PBEsol gives Sn$_{4}$S$_{2}$OSe$_{3}$Te$_{2}$ [#6] (remark: doubtful: it includes the strain energy of another functional's geometry) an energy of mixing from Sn4S3Se3Te2 and Sn4O3Se3Te2 in the Pm structure of 15.82 meV/atom.